First-principles data

4H-silicon carbide [P63mc], silicon–carbon divacancy, 4H polytype, charge -1, spin 1/2, on the quasi-cubic site of C and the quasi-cubic site of Si, about Cs symmetry, nucleus: C with 3 Si at 1.82 to 1.84 Å, with the most spin by PBEsol on HSE06 geometries (remark: a mean over unlike nuclei or directions) => carbon-13 contact hyperfine coupling 79.2 MHz, dipolar ¹³C hyperfine coupling constant T (A∥ = a_iso + 2T) 41.8 MHz, net spin within the atom's Voronoi cell 0.484 electrons